Calculated properties

Within DFT-r2SCAN, W diffusion along the coincidence interface of Rh(111) with Ta-terminated WC-type TaN(0001) (matched at 16:13 surface cells, rotated by 13.9°, TaN strained by 1.5% and 1.5%) (remark: this method missed its lab check; an idealized interface; metastable, as the host can rebuild around the defect) is found to have a migration barrier of the pair of substitutional W and a vacancy on Rh sites (along [-101]) of 2.35 eV and a migration barrier of the pair of substitutional W and a vacancy on Rh sites (along [1-21]) of 2.35 eV.